Calculated properties

Q: What does r2SCAN+rVV10//rev-vdW-DF2 give for SiF2* on Si-terminated ZrSi2(021) (c < a < b) (remark: the same calculation in rev-vdW-DF2 missed its lab check)?
A: The E_ad (negative = bound) is -2.57 eV and the formation energy (gas-phase references: HF, SiH4, H2) is -3.42 eV.

Task: estimate the r2SCAN result for the C_Si–F complex near the interface between SiO2 and the polar faces of 4H-SiC (3.2 Å into the 4H-SiC from interface 1, the Si face, (0001), of 4H-SiC against SiO2) (remark: one site in one model; its depth differs with its charge; not checked against measurements).
Answer: energy required to remove the F atom to a free neutral atom at fixed defect charge +1 2.79 eV, energy required to remove the F atom to a free neutral atom at fixed defect charge 0 0.92 eV, energy required to remove the F atom to a free neutral atom at fixed defect charge -1 1.46 eV, E_bind(F) (isolated-atom reference, exothermic positive, E_F at midgap of 4H-SiC) 0.99 eV and energy cost of removing the bound F as a free atom with E_F at the conduction band edge of 4H-SiC 1.28 eV

Q: What does r2SCAN give for the Li interstitial at a 1SSF(4,2) on (0001) in hexagonal carborundum (space group P63mc) (6H polytype, Zhdanov numbers counted towards the Si face, charge +1)?
A: The net Bader charge of Li on the most stable site near the fault center is 0.81 e and the nearest-neighbor distance of Li on the lowest site near the fault's middle is 1.888 Å.

Task: estimate the rev-vdW-DF2 with spin-orbit coupling result for a bilayer of SnSSe (Se-Sn-S from the bottom) on ZrS2 in AbC BaC stacking (sites lettered from the bottom, anions in capitals, strained to a common lattice) (remark: not checked against measurements).
Answer: VB edge position at Γ relative to E_vac on the upper side -6.213 eV, layer 1 contribution to the VBM (layers counted from the bottom) 0.00 %, layer 2 contribution to the VBM (layers counted from the bottom) 100 %, CB edge position (M point) vs. top vacuum level -5.794 eV, projected weight of the lowest-energy conduction band state on layer 1 from the bottom 82 % and projected weight of the lowest-energy conduction band state on layer 2 from the bottom 18 %

Task: estimate the r2SCAN with a full core hole result for an O atom (of a hydroxyl; neighbours In at 2.16 Å (which has 6 O), In at 2.22 Å (5 O), In at 2.46 Å (6 O); H at 0.970 Å; 0.97 Å from the defect) at interstitial H (charge +1; as a hydroxyl; nearest metals In at 2.5 Å, In at 2.6 Å, In at 2.6 Å, In at 2.8 Å and In at 3.1 Å) in amorphous phase of In-Ga-Zn-O with 10:1:1 cation stoichiometry (remark: such values missed their lab check; a learned potential made the glass; includes a lasting rearrangement of the glass).
Answer: O K-edge NEXAFS onset shift referenced to the same atom without the defect 1.67 eV and shift in the center of gravity of the O K-edge absorption relative to the same atom without the defect 0.77 eV

Task: estimate the DLPNO-CCSD(T)/CBS//B3LYP-D4 plus ωB97M-V/SMD solvation result for the nucleophilic cleavage by F⁻ of the Si–N bond in the SiF3-N(SiH3)2 cluster model of Si3N4 in aqueous media (1 further explicit water, etchant at 1 mol/L, associative path) (remark: this method missed its lab check; with so few waters the separated reactants lie too high, so the etchant seems too reactive).
Answer: Gibbs free energy of the reactant complex relative to the separated reactants at 25 °C 32.4 kJ/mol, Gibbs free energy of the first intermediate (adduct) relative to the separated reactants at 25 °C -76.8 kJ/mol, Gibbs energy of the Si–O bond-forming transition state (TS2) at 25 °C measured from the reactants at infinite separation -44.7 kJ/mol, ΔG of the second intermediate vs. separated reactants (adduct, 25 °C) -42.8 kJ/mol, G_rel of the 3rd TS (H transfer, T = 25 °C, zero at separated reactants) 4.8 kJ/mol and relative free energy ΔG of the adduct INT3 at 25 °C with the separated reactants as reference -59.0 kJ/mol

Q: What does r2SCAN on HSE06 geometries give for a N–vacancy defect pair (N_O–V_Al) in theta-aluminium oxide (charge +1, spin 1/2, on the Al site with 4 O at a mean 1.77 Å and the O site with 3 Al at a mean 1.83 Å, about C1 symmetry, nucleus: O with 1 N at 1.20 Å and 2 Al at 2.00 to 2.07 Å, 1.2 Å from the atom with the most spin) (remark: in a test radical the isotropic part was over 25% off the all-electron value)?
A: The ¹⁷O isotropic hyperfine coupling constant is -17.3 MHz and the ¹⁷O dipolar hyperfine coupling T (A∥ = a_iso + 2T) is -31.4 MHz.

Task: estimate the PBEsol on rescaled r2SCAN geometries result for an additional O atom in a-Ru46W28N26 (mean over cells, without zero-point energy) (remark: not checked against measurements; a site's energy may be too low, if the glass itself settled; a most stable site has a host atom moved to another place, and a lower one may have been missed; the glass itself settled at a site, which makes this unsure; a learned potential made the glass).
Answer: solution energy per atom at the most stable site relative to triplet O2 gas -2.29 eV

Task: estimate the r2SCAN+rVV10 result for the reaction La-O + HBr → La-Br + H-O of one molecule with one La-O bond in amorphous La2O3 (at one 2.53 Å bond picked for a low transition state, with the attacked La bonded to 6 O, and the leaving O to 4 La at angles of 98°, 106° and 139° to the bond, in the product) (remark: a learned potential made the glass; other bonds change too; the molecule falls apart with no barrier; the attacked bond doesn't fully break).
Answer: Bader charge on La at the site of attack 2.08 e, Bader charge on the leaving O atom -1.36 e, atoms-in-molecules (AIM) net charge of the molecule's bromine -0.75 e and AIM charge on the hydrogen atom being transferred 0.59 e

Task: estimate the r2SCAN ΔSCF result for a Ga atom (with a share of the trapped electrons; neighbours O at 1.83, 1.94 and 1.98 Å; nearest metal In at 2.70 Å; 3.02 Å from the defect) at an O vacancy holding one H (charge -1; as H on metal; the missing O was bonded to 2 In, 1 Ga and 1 Zn; nearest metals In at 2.0 Å, In at 2.2 Å, Zn at 2.5 Å, Ga at 3.0 Å and Zn at 3.1 Å) in amorphous phase of In-Ga-Zn-O with 2:1:3 cation stoichiometry (remark: not checked against measurements; a learned potential made the glass; metals trap two of the electrons, and in HSE06 such forms are almost never as stable as charge +1; without the cell's charged background, about 0.2 eV higher per unit of positive charge).
Answer: ΔBE(Ga 2p) relative to the Ga mean in the defect-free film -0.39 eV

Q: What does r2SCAN on HSE06 geometries give for a C–Y defect pair (C_O–Y_Hf) in baddeleyite-type hafnium dioxide (charge +2, spin 1/2, on the O site with 3 Hf at a mean 2.08 Å, about C1 symmetry, nucleus: O with 1 C at 1.41 Å and 3 Hf at 2.22 to 2.52 Å, 1.41 Å from the atom with the most spin)?
A: The ¹⁷O quadrupole coupling constant is -7.69 MHz and the Voronoi atomic spin population ρ is 0.086 electrons.

Task: estimate the r2SCAN+rVV10 on rev-vdW-DF2 geometries result for an ordered monolayer of the thiol C2H6S (R-SH → RS* + ½ H2, R = ethyl) on bare Rh(111) (remark: this kind of calculation missed its lab check).
Answer: optimal packing density among 4.02, 4.6 and 5.36 (lowest energy per molecule) 4.02 molecules/nm²